Calculated properties

Calculations on scandium zirconium nitride (Sc<sub>2</sub>Zr<sub>2</sub>N<sub>3</sub>) [C2/m, No. 12] with r2SCAN meta-GGA yield a density of 5.51 g/cm³, an energy above competing phases of 77 meV/atom, a cohesive energy of 6.60 eV/atom and a states at Fermi level of 0.33 per eV per atom. With r2SCAN meta-GGA, we obtain for nickel arsenide (Ni<sub>6</sub>As<sub>7</sub>) [P-6m2, No. 187] a density of 7.50 g/cm³, an energy above competing phases of 40 meV/atom, a cohesive energy of 3.95 eV/atom and a states at Fermi level of 0.46 per eV per atom. Calculations on zirconium molybdenum oxide (ZrMo<sub>3</sub>O<sub>8</sub>) [P3m1, No. 156] with r2SCAN meta-GGA yield a density of 6.06 g/cm³, an energy above competing phases of 41 meV/atom and a cohesive energy of 6.25 eV/atom. With DFT (PBEsol), we obtain for intermetallic ZrRh<sub>2</sub>Bi [I4/mmm, No. 139] a density of 12.01 g/cm³, an energy above competing phases of 168 meV/atom and a states at Fermi level of 0.90 per eV per atom.